freestanding (100)-oriented antipolar Pbca ZrO2 thin film with a thickness of 6 cation layers, reference cell for hkl: 10.1 × 5.3 × 5.1 Å, adsorbate loading per face: 1 HCl per 27 Å² | PBEsol on r2SCAN+rVV10 geometries (remark: not checked against measurements) | surface energy (mean of both faces, relative to the crystal and free HCl at 0 K) 0.59 J/m² | energy relative to the bulk monoclinic (P21/c) phase and free HCl at 0 K 206.4 meV per cation | energy of the crystal that it was cut from relative to the bulk monoclinic (P21/c) phase 41.0 meV per cation | energy change from the bare film (per HCl taken up, negative if favorable) -1.890 eV
T-phase (P42/nmc) Hf0.5Zr0.5O2 (001) film with 6 layers of metal ions and vacuum on both sides, indices based on a 3.6 × 3.6 × 5.2 Å unit cell, alternating Hf/Zr layers, 1 NH substituted for O per 26 Å² on each side | PBEsol on r2SCAN+rVV10 geometries (remark: not checked against measurements) | surface energy (mean of both faces, relative to the crystal and free NH3 and H2O at 0 K) 2.01 J/m² | energy relative to the bulk monoclinic (P21/c) phase and free NH3 and H2O at 0 K 641.6 meV per cation | energy of the crystal that it was cut from relative to the bulk monoclinic (P21/c) phase 106.7 meV per cation | energy change from the bare film (per O replaced by NH, taking up NH3 and giving off H2O, negative if favorable) 0.978 eV
a free-standing (001) film of 6 cation layers cut from monoclinic (P21/c) HfO2, with 2 × (O replaced by 2 F) on each face per 26 Å² cell | r2SCAN+rVV10 (remark: not checked against measurements) | surface energy (mean of both faces, relative to the crystal and free HF and H2O at 0 K) -0.94 J/m² | energy relative to the bulk monoclinic (P21/c) phase and free HF and H2O at 0 K -257.8 meV per cation | energy change from the bare film (per O replaced by 2 F, taking up HF and giving off H2O, negative if favorable) -2.446 eV | magnitude of the difference between its faces' vacuum levels 0.00 eV | change in ionisation energy from the bare film (from the bulk band edge, mean of both faces) 1.71 eV